Calculated properties

hexagonal Nb1 S1 (P-6m2, hexagonal) was studied in DFT (r2SCAN) (remark: not checked against measurements), where its share of the projected density of states at the Fermi level (Nb p orbitals) equals 1 %, its share of the projected density of states at the Fermi level (Nb d orbitals) equals 87 %, its share of the projected density of states at the Fermi level (S s orbitals) equals 1 %, its share of the projected density of states at the Fermi level (S p orbitals) equals 7 % and its share of the projected density of states at the Fermi level (S d orbitals) equals 4 %. AuCd-type MoPt was studied in DFT (r2SCAN) (remark: not checked against measurements), where its share of the projected density of states at the Fermi level (Mo s orbitals) equals 1 %, its share of the projected density of states at the Fermi level (Mo p orbitals) equals 2 %, its share of the projected density of states at the Fermi level (Mo d orbitals) equals 60 %, its share of the projected density of states at the Fermi level (Pt s orbitals) equals 1 %, its share of the projected density of states at the Fermi level (Pt p orbitals) equals 2 % and its share of the projected density of states at the Fermi level (Pt d orbitals) equals 33 %. Within DFT (r2SCAN), L21 Ni2TaAl (remark: not checked against measurements; the lattice has imaginary phonons at 295 K in one or more functionals) is found to have a share of the projected density of states at the Fermi level (Ta s orbitals) of 1 %, a share of the projected density of states at the Fermi level (Ta d orbitals) of 33 %, a share of the projected density of states at the Fermi level (Al s orbitals) of 1 %, a share of the projected density of states at the Fermi level (Al p orbitals) of 11 %, a share of the projected density of states at the Fermi level (Ni s orbitals) of 2 % and a share of the projected density of states at the Fermi level (Ni p orbitals) of 2 %. Within DFT (r2SCAN), Sm-type Li (remark: not checked against measurements) is found to have a share of the projected density of states at the Fermi level (Li s orbitals) of 70 % and a share of the projected density of states at the Fermi level (Li p orbitals) of 30 %. Within DFT (r2SCAN), cubic Li1 Pt7 (Fm-3m, cubic) (remark: not checked against measurements) is found to have a share of the projected density of states at the Fermi level (Li s orbitals) of 1 %, a share of the projected density of states at the Fermi level (Pt s orbitals) of 3 %, a share of the projected density of states at the Fermi level (Pt p orbitals) of 1 % and a share of the projected density of states at the Fermi level (Pt d orbitals) of 95 %. orthorhombic B3 V2 (Cmcm, orthorhombic) was studied in DFT (r2SCAN) (remark: not checked against measurements), where its share of the projected density of states at the Fermi level (V d orbitals) equals 91 % and its share of the projected density of states at the Fermi level (B p orbitals) equals 8 %. Within DFT (r2SCAN), Li2PdAl (F-43m) (remark: not checked against measurements) is found to have a share of the projected density of states at the Fermi level (Li s orbitals) of 7 %, a share of the projected density of states at the Fermi level (Li p orbitals) of 5 %, a share of the projected density of states at the Fermi level (Pd s orbitals) of 4 %, a share of the projected density of states at the Fermi level (Pd p orbitals) of 4 %, a share of the projected density of states at the Fermi level (Pd d orbitals) of 18 % and a share of the projected density of states at the Fermi level (Al s orbitals) of 5 %. Within DFT (r2SCAN), eta2-CuAl (C2/m) (remark: not checked against measurements) is found to have a share of the projected density of states at the Fermi level (Al s orbitals) of 10 %, a share of the projected density of states at the Fermi level (Al p orbitals) of 57 %, a share of the projected density of states at the Fermi level (Al d orbitals) of 1 %, a share of the projected density of states at the Fermi level (Cu s orbitals) of 5 %, a share of the projected density of states at the Fermi level (Cu p orbitals) of 9 % and a share of the projected density of states at the Fermi level (Cu d orbitals) of 18 %. ZrNi2Al5 (I4/mmm) was studied in DFT (r2SCAN) (remark: not checked against measurements), where its share of the projected density of states at the Fermi level (Zr d orbitals) equals 26 %, its share of the projected density of states at the Fermi level (Ni s orbitals) equals 2 %, its share of the projected density of states at the Fermi level (Ni p orbitals) equals 1 %, its share of the projected density of states at the Fermi level (Ni d orbitals) equals 33 %, its share of the projected density of states at the Fermi level (Al s orbitals) equals 5 % and its share of the projected density of states at the Fermi level (Al p orbitals) equals 31 %. Within DFT (r2SCAN), B2 AgZn (remark: not checked against measurements) is found to have a share of the projected density of states at the Fermi level (Ag s orbitals) of 20 %, a share of the projected density of states at the Fermi level (Ag p orbitals) of 23 %, a share of the projected density of states at the Fermi level (Ag d orbitals) of 9 %, a share of the projected density of states at the Fermi level (Zn s orbitals) of 18 %, a share of the projected density of states at the Fermi level (Zn p orbitals) of 28 % and a share of the projected density of states at the Fermi level (Zn d orbitals) of 1 %. CaPt2Ge2 (P4/nmm) was studied in DFT (r2SCAN) (remark: not checked against measurements; the lattice has imaginary phonons at 295 K in one or more functionals), where its share of the projected density of states at the Fermi level (Ge s orbitals) equals 5 % and its share of the projected density of states at the Fermi level (Ge p orbitals) equals 43 %. Within DFT (r2SCAN), cubic Lu1 Ru1 (Pm-3m, cubic) (remark: not checked against measurements) is found to have a share of the projected density of states at the Fermi level (Lu s orbitals) of 6 %, a share of the projected density of states at the Fermi level (Lu p orbitals) of 2 %, a share of the projected density of states at the Fermi level (Lu d orbitals) of 28 %, a share of the projected density of states at the Fermi level (Lu f orbitals) of 1 %, a share of the projected density of states at the Fermi level (Ru s orbitals) of 4 % and a share of the projected density of states at the Fermi level (Ru p orbitals) of 3 %. Within DFT (r2SCAN), CrB-type ZrAl (remark: not checked against measurements) is found to have a share of the projected density of states at the Fermi level (Zr s orbitals) of 1 %, a share of the projected density of states at the Fermi level (Zr p orbitals) of 2 %, a share of the projected density of states at the Fermi level (Zr d orbitals) of 80 %, a share of the projected density of states at the Fermi level (Al s orbitals) of 2 %, a share of the projected density of states at the Fermi level (Al p orbitals) of 14 % and a share of the projected density of states at the Fermi level (Al d orbitals) of 1 %. Within DFT (r2SCAN), tetragonal Cu2 Si2 Y1 (I4/mmm, tetragonal) (remark: not checked against measurements) is found to have a share of the projected density of states at the Fermi level (Y s orbitals) of 1 %, a share of the projected density of states at the Fermi level (Y p orbitals) of 1 %, a share of the projected density of states at the Fermi level (Y d orbitals) of 32 %, a share of the projected density of states at the Fermi level (Si s orbitals) of 3 %, a share of the projected density of states at the Fermi level (Si p orbitals) of 39 % and a share of the projected density of states at the Fermi level (Si d orbitals) of 1 %. CsCl-type ScCu was studied in DFT (r2SCAN) (remark: not checked against measurements), where its share of the projected density of states at the Fermi level (Sc s orbitals) equals 4 %, its share of the projected density of states at the Fermi level (Sc p orbitals) equals 8 %, its share of the projected density of states at the Fermi level (Sc d orbitals) equals 59 %, its share of the projected density of states at the Fermi level (Cu s orbitals) equals 3 %, its share of the projected density of states at the Fermi level (Cu p orbitals) equals 16 % and its share of the projected density of states at the Fermi level (Cu d orbitals) equals 9 %. cubic Cu1 Mg1 Sn1 (F-43m, cubic) was studied in DFT (r2SCAN) (remark: not checked against measurements), where its share of the projected density of states at the Fermi level (Mg s orbitals) equals 2 %, its share of the projected density of states at the Fermi level (Mg p orbitals) equals 4 %, its share of the projected density of states at the Fermi level (Cu s orbitals) equals 3 %, its share of the projected density of states at the Fermi level (Cu p orbitals) equals 10 %, its share of the projected density of states at the Fermi level (Cu d orbitals) equals 9 % and its share of the projected density of states at the Fermi level (Sn s orbitals) equals 3 %.